DFT results

Calculations on monoclinic Ga5NSb4 [Cm] with HSE06 hybrid DFT yield a theoretical band-gap energy of 0.0 eV.
With PET-OMat-S (machine-learned potential), we obtain for trigonal Sn2GeSi5 [P3m1] (+1.6% (0001) biaxial strain, out-of-plane dimension fixed) (remark: without LO-TO splitting) a highest-frequency Γ mode without LO–TO splitting of 435 1/cm.
Calculations on tetragonal MgTiRu2 intermetallic [P4/mmm] with rSCAN yield a DOS near E_F (about ±0.2 eV) of 0.885 states/eV per atom and an avg. Fermi velocity v_F of 4.103 10⁵ m/s.
Calculations on tetragonal Ta2NbPt intermetallic [P4/mmm] with r2SCAN meta-GGA yield a ΔE_f of -0.4 eV per atom.